Simulation summary

crystal, space group, theory, energy of formation [eV per atom]
Ni2SeO, Fmmm, TM, -0.25
Mg3Au4Al intermetallic, "P4/mmm, no. 123", r2SCAN+D3(BJ)-ATM+SOC, -0.56
ScRuGa5 intermetallic, "P4/mmm, no. 123", PBEsol, -0.48
MgGaAlSeS2Te, P1, LAK, -1.04
AuGeTe4, "C2/m, no. 12", BEEF-vdW, 0.01
titanium vanadium aluminum carbide Ti5VAl2C4, "P-3m1, no. 164", HSE06, -0.89
iron tetraboride, "Immm, no. 71", RPA@r2SCAN, -0.06
ruthenium titanium molybdenum silicide Ru2TiMoSi4, "Pm, no. 6", r2SCAN, -0.46